[PBEsol] otherwise H-covered Si(001)-2×1 whose top layer is Ge, band of the antisymmetric Si-H stretch of SiH2 bonded to two Ge (one mode per cell) at the reacting site before the step SiH2* → Si* + H2(g) (bridging the two atoms of one dimer (Ge and Ge)), slab model with a cell area of 2.4 nm²: avg. bond length (stretching bonds) = 1.499 Å
[DD-PBE0 on r²SCAN+rVV10 geometries] rock-salt BaO supercell with 2 of its 16 Ba atoms replaced by Ca, one quasi-random cell, stress-free, space group Fmmm (remark: not checked against measurements; its symmetry isn't settled): calculated band-gap energy = 3.93 eV
[PBE0-D3(BJ)//ωB97X-D3(BJ) (ωB97X-V for some structures)] gas-phase reaction MoO2(acac)2 + SiH(NH2)3 → MoH(O)2(acac) + Si(NH2)3(OC(CH3)(CHC(O)(CH3))), second reactant: a molecular model of a hydride on nitride; surface modeled: silicon nitride; acac: acetylacetonate (remark: not checked against measurements; part of the path wasn't followed, so the barrier may be higher): ΔH‡ (298 K, singlet path, vs. separated reactants) = 101.9 kJ/mol
[r²SCAN+rVV10] clean m-HfO2(-111), surface Hf atom (bonded to 6 O, and to N of the adsorbate; 1.3 Å below the adsorbate-free surface's top heavy atom) beside intact adsorbed NMe3, areal coverage of 0.76 per square nanometer: shortest Hf–O bond = 2.06 Å, longest Hf–O bond length = 2.22 Å, surface–adsorbate Hf–N bond length = 2.49 Å
[HSE06 on r²SCAN+rVV10 geometries] layered hexagonal (held flat) AlN with In on 8.33% of the cation sites and Gd on 8.33% of the cation sites, stress-free, one quasi-random Al40In4Gd4N48 cell (remark: not checked against measurements; 4f levels left out): ΔE_VBM with respect to the wurtzite phase (aligned at anion sites) = 0.91 eV, conduction band minimum relative to that of the wurtzite phase, anion-aligned = 0.23 eV
[r²SCAN ΔSCF on HSE06 geometries] SiO2 on polar-face GaN, N atom (bonded to 1 Si at 1.76 Å and 3 Ga at 1.98 to 2.04 Å; bonded to the added Si; 1.4 Å into the GaN from the interface at the Ga face (0001) of GaN) at a Ga dangling bond (backed by three N) with Si in place of the Ga (charge +1; spin moment 1 μB; 0.9 Å into the GaN from the interface at the Ga face (0001) of GaN) in a stack (remark: atoms' shifts narrowly missed their lab check; one small model of the interface; the mean of any spin-split line): XPS binding-energy shift of N 1s from the same atom's defect-free value = 1.02 eV
[RPBE//rev-vdW-DF2] elementary step AlH3I* → AlH3* + I* on D0₂₃-type ZrAl3(110) with Al termination: activation energy from the adsorbed reactant = 0.07 eV
[r²SCAN+rVV10] isolated Ag adatom on Cu(110) under 1.5% biaxial tensile strain: shortest distance to an Cu atom at the transition state of the lowest-barrier hop = 2.46 Å, vertical distance above the clean surface's outermost atom at the saddle of the minimum-barrier hop = 1.37 Å, QTAIM (Bader) charge at the saddle point of the lowest-barrier hop = -0.03 e, abs(m_s) of the adatom from Hirshfeld partitioning, saddle point of the lowest-barrier hop = 0.00 μB